When Cu3Co4ZrO12 in Immm is calculated with r2SCAN+U, the 3d-projected electron count per Cu site in the occupied bands is 9.1, the EF-referenced center of mass of the occupied Cu 3d partial DOS is -4.44 eV, the 3d-projected electron count per Co site in the occupied bands is 7.1, the EF-referenced center of mass of the occupied Co 3d partial DOS is -3.29 eV, the 4d-projected electron count per Zr site in the occupied bands is 1.7 and the EF-referenced center of mass of the occupied Zr 4d partial DOS is -4.11 eV.
We ran r2SCAN+U on VSrCsF6 in Imma, orthorhombic and found that its 5p-projected electron count per Cs site in the occupied bands is 6.0, its mean energy of the filled cesium 5p states measured from the valence band edge is -7.07 eV, its 3d-projected electron count per V site in the occupied bands is 2.9, its mean energy of the filled vanadium 3d states measured from the valence band edge is -2.22 eV, its 2p-projected electron count per F site in the occupied bands is 5.7 and its mean energy of the filled fluorine 2p states measured from the valence band edge is -4.31 eV.